Simulation summary

orthorhombic lead zirconate, tantalum-for-zirconium substitution | r2SCAN meta-GGA (remark: this charge state isn't settled) | net atomic charge of Ta from Bader analysis, defect charge state +1 3.02 e | net atomic charge of Ta from Bader analysis, defect charge state -4 2.68 e